crystal	space group	method	remark	result
cadmium indium selenide (Cd3In2Se6)	P-3m1, trigonal	r2SCAN+rVV10	-	crystal density 5.53 g/cm³; E_hull (compound itself excluded from the hull) 112 meV atom⁻¹; cohesive energy 2.92 eV/atom; DOS at the Fermi level 0.26 per eV per atom
SrNi9	P-6	r2SCAN	the magnetic order is undecided	net magnetization 0.61 μB/atom
Cs3NaMgSe2I2	I-4m2, tetragonal	r2SCAN+rVV10	-	volume 37.3 Å³/atom
NO2F	Aea2, orthorhombic	r2SCAN+rVV10	-	enthalpy of formation -0.51 eV/atom